Calculated properties

1. (101) face of alpha-cristobalite SiO₂ carrying 4.9 hydroxyls per square nanometre as single silanols, surface O atom (bonded to Si, and to Al of the adsorbate; 0.4 Å below the adsorbate-free surface's top heavy atom) beside the adsorbed product of the step O-AlMe(OiPr)* + NH3 → O-Al(NH2)(OiPr)* + CH4 (earlier: AlMe2(OiPr) monomer binds at O-H and loses Me as CH4), at a coverage of 0.61/nm²: HSE06 ΔSCF on r2SCAN+rVV10 geometries (remark: its lab check passed, but had no case like this; the product may have lower forms) core-level O 1s binding energy (from the vacuum level of the adsorbate-free surface, calibrated to one measured line) 536.85 eV, core-level O 1s binding-energy shift (relative to the substrate's own line) -1.10 eV
2. TiN (titanium nitride) (space group Fm3̄m, cubic), cleavage along the (211) plane, cleaved between atomic layers 0.86 Å apart, each surface terminated by both Ti and N: PBEsol on rescaled r2SCAN geometries (remark: not checked against measurements) relaxed work of separation (both faces together, in the 1×1 cell) 6.40 J/m², rigid work of separation (both faces together, unrelaxed) 8.31 J/m², peak traction (in rigid separation, estimated at r2SCAN's peak opening) 55.1 GPa
3. amorphous HfO₂ film surface with an areal OH density of 6.7/nm², tetrakis(dimethylamido)hafnium adsorbed on a full inhibitor layer of 1,2,4-triazole (bound by triazole + OH* → C2H2N3* + H2O; 4.2 per nm²), less one molecule per cell,, slab cell with a surface area of 1.19 nm²: r2SCAN+rVV10 (remark: not checked against measurements; one patch of a glass that a learned potential made) molecular adsorption energy (negative if bound) -1.23 eV
4. gaseous AlBr3(NHMe2), name: tribromo(dimethylamine)aluminium: binary-encounter-Bethe (BEB) theory on Hartree-Fock orbitals with an ωB97M-V threshold (remark: not checked against measurements) total electron-impact ionization cross section at 70 eV 21.7 Å², total electron-impact ionization cross section at 100 eV 20.6 Å², total electron-impact ionization cross section at 200 eV 15.7 Å², total electron-impact ionization cross section at 500 eV 8.92 Å², total electron-impact ionization cross section at 1000 eV 5.34 Å²
5. gaseous GeMe3(NCO), name: (isocyanato)trimethylgermane: PBE0-D3(BJ)//ωB97X-D3(BJ) (remark: not checked against measurements; the ion is at best metastable) anion vertical detachment energy 1.11 eV
6. one gold atom on free-standing monolayer 1H-TaS₂ with one tantalum vacancy, where the atom settles on the sheet: rev-vdW-DF2 Bader charge of Au 0.08 e, Hirshfeld moment of Au 0.00 μB, net spin moment 0 μB, shortest Au-S distance 2.29 Å, shortest Au-Ta distance 3.22 Å
7. the reaction Nb(CH3)3* → Nb(CH3)2* + CH3* on Si-terminated NbSi2(10-12): rev-vdW-DF2 (remark: this method puts whole depositions too far uphill; the surface itself rearranges; a bond is so stretched that an adsorbate may be little more than its pieces) reaction energy (each species adsorbed separately) -0.83 eV
8. amorphous phase of In-Ga-Zn-O with 2:1:1 cation stoichiometry, In atom (with a share of the trapped electrons; neighbours O at 2.14, 2.21, 2.25 and 2.40 Å; nearest metal Ga at 2.89 Å; 1.68 Å from the defect) at an O vacancy (charge 0; the missing O was bonded to 2 In and 1 Ga; nearest metals Ga at 1.6 Å, In at 1.7 Å, In at 2.2 Å, Zn at 3.8 Å and In at 3.9 Å): HSE06 ΔSCF on r2SCAN geometries (remark: not checked against measurements; a learned potential made the glass) core-level In 3d binding-energy shift (relative to its element's mean in the defect-free film) 0.04 eV
9. first intermediate in the aqueous cleavage of the Si-O bond of SiF3-OSi(OH)F2 (a cluster model of SiO2) by HF with H3O⁺, 3 further explicit waters, etchant at 1 mol/L, its parts already together, associative path; at this point: adduct: ωB97M-V/SMD//B3LYP-D4 Si-O Wiberg bond order (bond to the leaving group) 0.65, intrinsic atomic orbital charge on the central Si 2.07 e, intrinsic atomic orbital charge on the leaving O -1.02 e
10. amorphous phase of In-Ga-Zn-O with 4:2:3 cation stoichiometry, O atom (bonded to 2 In and 2 Ga at 1.84 to 2.43 Å), sample 5, generated by quenching, no defect introduced: r2SCAN (remark: such values missed their lab check; a learned potential made the glass) quadrupole coupling C_Q of ¹⁷O -2.59 MHz, field-gradient asymmetry η 0.62
11. cation-codoped polar orthorhombic HfO₂ containing La (6.25% of cation sites) and Nb (6.25% of cation sites), (001) layer biaxially strained by +2%, one Hf₂₈La₂Nb₂O₆₄ quasirandom cell, no configurational averaging: PBEsol (remark: not checked against measurements) mean static permittivity (at fixed strain) 28.2, static permittivity normal to the film (at fixed strain) 28.0, mean optical permittivity 5.24, static permittivity along the long axis a (at fixed strain) 23.1, static permittivity along b (at fixed strain) 33.6, static permittivity along the polar axis c (at fixed strain) 28.0
12. *MoHBr₃ → *MoBr₃ + *H over Mo(110): harmonic transition-state theory on rev-vdW-DF2 (remark: this method missed its lab check on barriers; the path may rise further; only an estimate, as no saddle converged; a reactant or product has no intact minimum; further bonds break past the saddle) log10 of the forward rate constant in s⁻¹ (200 °C) 9.9, log10 of the forward rate constant in s⁻¹ (300 °C) 10.3, log10 of the forward rate constant in s⁻¹ (400 °C) 10.6
13. gaseous HfCpMe, name: (cyclopentadienyl)(methyl)hafnium: B2GP-PLYP-D3(BJ)//ωB97X-D3(BJ) (remark: not checked against measurements) vertical ionization energy 6.30 eV, adiabatic ionization energy 5.97 eV
14. a-InGaZnO₄ (cooling rate 270 K/ps), In atom (neighbours O at 2.02, 2.09, 2.11, 2.17 and 2.22 Å; nearest metal Zn at 3.04 Å; 4.54 Å from the defect) at interstitial H (charge 0; as H on metal; nearest metals Zn at 1.7 Å, Zn at 1.9 Å, In at 2.7 Å, Ga at 2.9 Å and Ga at 3.1 Å): HSE06 on r2SCAN geometries (remark: a learned potential made the glass; the structure isn't a minimum in HSE06; this form is never the stable one in HSE06) net s spin on the atom (in its PAW sphere) -0.001 electrons, net p spin on the atom (in its PAW sphere) 0.000 electrons, net d spin on the atom (in its PAW sphere) 0.001 electrons
15. gas-phase dissociative ionization e⁻ + Ga(MeCp) → Ga + MeCp⁺ + 2 e⁻: CCSD(T)//ωB97X-D3(BJ) (remark: not checked against measurements; a ground state's spin is unsure) thermochemical threshold energy at 0 K 11.67 eV
16. single Rh adatom on a free-standing pristine GaS monolayer, at the highest point of the minimum-energy path through the sheet: r2SCAN+rVV10 distance from the sheet's mid-plane 1.51 Å, Bader charge of Rh -0.13 e, Hirshfeld moment of Rh 0.50 μB, net spin moment 1 μB, shortest Rh-Ga distance 2.26 Å, shortest Rh-S distance 2.32 Å
17. monoclinic (P21/c) HfO2 with Mg on 3.12% of the cation sites and compensating vacancies on 1.56% of the O sites, clamped to the polar phase's (001) plane at 0% biaxial strain, in its own lowest orientation, one quasi-random Hf31MgO63 cell: HSE06 on r2SCAN+rVV10 geometries (remark: not checked against measurements) energy relative to the polar Pca21 film -57.6 meV per formula unit
18. interstitial H in a non-crystalline In-Ga-Zn mixed oxide (In:Ga:Zn = 2:2:1 by moles of metal), Δμ = 0 relative to ½H₂, E_F = CBM, sample 5 with 168 atoms: DD-PBE0 (remark: a learned potential made the glass; the activation energy is too high, to judge by measurements) lowest formation energy plus long-range migration barrier (charge +1) 0.54 eV
19. Rh (space group Fm3̄m, cubic), self-supporting film (orientation (111), thickness 1.76 nm), 8-atomic-layer slab, ordered O adsorption on the top side at a coverage of 8 × 10¹⁴ atoms/cm², conduction along [12̄1] at 300 K: PBEsol on rescaled r2SCAN geometries (remark: not checked against measurements; functionals differ widely on its moments) ballistic conductance per width (Fermi level shifted by -0.2 eV) 37.0 G₀/nm, ballistic conductance per width (Fermi level shifted by -0.1 eV) 36.4 G₀/nm, ballistic conductance per width (Fermi level shifted by +0.1 eV) 35.3 G₀/nm, ballistic conductance per width (Fermi level shifted by +0.2 eV) 34.0 G₀/nm
20. wurtzite CdSe, Cᵢ center: DD-RSH-CAM (remark: a lower state may be missing; spin-orbit coupling matters here, and is left out; this method missed its lab check) transition level above valence band (+3/+1) 0.72 eV, transition level below conduction band (+3/+1) 1.39 eV, transition level above valence band (+1/0) 1.30 eV, transition level below conduction band (+1/0) 0.80 eV
21. perovskite-phase SrTiO₃ with Hf occupying 1 of the Ti sites in 4 formula units, P1 film in (001) orientation, strained 0% along both in-plane directions, a ≤ b in the pseudocubic basis: PBEsol (remark: not checked against measurements; for one orientation of the dopants; the cell is polar, so this may be a frozen ferroelectric's response; omits the quantum motion that keeps real SrTiO3 non-polar; includes local shifts around the defects) ionic polarization from formal charges 15.1 μC/cm²
22. •As≡Ga3 center near the interface of HfO₂ on GaAs(110), depth 1.1 Å in GaAs, interface 2 = lower (110) GaAs face meeting HfO₂: r2SCAN (remark: one site in one model; the same calculation in HSE06 failed its lab check on Si and SiC) effective correlation energy U (charge 0) 0.79 eV
23. the gas-phase protolysis MoO2Cl2 + HN(CH3)2 → MoO2(N(CH3)2)Cl + HCl: CCSD(T)//ωB97X-D3(BJ) (remark: the same calculation in ωB97M-V missed its lab check on transition metals' reaction enthalpies) reaction enthalpy at 298 K 4.5 kJ/mol
24. electron-induced dipolar dissociation of gaseous PF₅ into F⁻ and PF₄⁺: r2SCAN-D4//ωB97X-D3(BJ) (remark: not checked against measurements) thermochemical threshold energy at 0 K 9.87 eV
25. (100)-oriented Si₀.₅Ge₀.₅ in the 2×1 dimer reconstruction with one chemisorbed H at every dimer atom, S atom (in F4S, which has no bond to the surface; bonded to 4 F) of reacted SF6 (split into F4S (with no bond to the surface) and 2 × F (on Si)), at a coverage of 0.82/nm²: r2SCAN+rVV10 (remark: one random arrangement of the alloy; other products may be lower) shortest bond length S-F 1.56 Å, longest bond length S-F 1.69 Å, height above the adsorbate-free surface's top heavy atom 3.1 Å
26. elementary step CCCCC* → CCCC* + C* on Mo₃Si(110) with Si termination: rev-vdW-DF2 (remark: the barrier may be far too high, as the path may not begin at the reactant's lowest pose) C-C distance in the transition state (breaking bond) 2.10 Å, magnitude of the transition state's imaginary frequency (rigid slab) 297 cm-1, net Bader charge on the adsorbate in the transition state -4.54 e, zero-point correction to the forward barrier -0.08 eV
27. Re-Al compound Re₂Al (space group I4/mmm, tetragonal), disorder due to antisite defects, S_LRO = 0.74, versus 1 for the ordered crystal and 0 for random site occupancy: r2SCAN on PBEsol geometries (remark: a cell changed shape, which a film might not allow) density of states at the Fermi level 0.46 states/(eV atom), energy above the perfect crystal 0.137 eV/atom
28. reaction SiI2* → SiI* + I* on Si-terminated ZrSi2(021) (axes c < a < b): rev-vdW-DF2 (remark: this method missed its lab check; the top lies below the separated reactants or products) activation barrier from the adsorbed reactant -0.05 eV, energy of the transition state relative to the gas-phase reactant -2.59 eV
29. BCl(NCO) + Cl⁺ + 2e⁻ channel in the electron ionization of gas-phase BCl₂(NCO): B2GP-PLYP-D3(BJ)//ωB97X-D3(BJ) (remark: not checked against measurements) thermochemical threshold energy at 0 K 17.90 eV
30. gaseous Se(OiPr)2: PBE0-D3(BJ) Se-O distance (centre to ligand) 1.777 Å, intrinsic atomic orbital charge on the central Se 0.66 e, Bader charge on the central Se 0.97 e
31. rutile-phase TiO₂ containing 2 Ga in place of Ti and 1 vacant O site per 8 formula units, lowest in energy of the arrangements tried, cell shape and volume relaxed, space group P1: r2SCAN+rVV10 (remark: not checked against measurements) share of O in the valence band edge 0.98, share of Ti in the conduction band edge 0.88, share of Ga in the conduction band edge 0.06, share of O in the conduction band edge 0.06
32. Si(OEt)4 adsorbed on bare cubic TaN(100), distorted, molecularly adsorbed at 0.65 per nm²: rev-vdW-DF2 (remark: the thin slab distorts; the surface is metastable, as it has a lower form) shortest bond from adsorbate O to surface Ta 2.21 Å